DFT results

bare (1̄11) surface of monoclinic HfO₂, Hf atom (in C9H17HfN2; bonded to 2 N and 5 C, and to 3 O of the surface) of the adsorbed product of the step HfCp(NMe2)3 → Hf(C5H5)(NMe2)2* + NMe2*, 0.76 nm⁻² coverage by HSE06 ΔSCF on r2SCAN+rVV10 geometries (remark: its lab check passed, but had no case like this; the product may have lower forms; less sure for a transition metal in a compound) -> core-level Hf 4f7/2 binding-energy shift (relative to the substrate's own line) 0.07 eV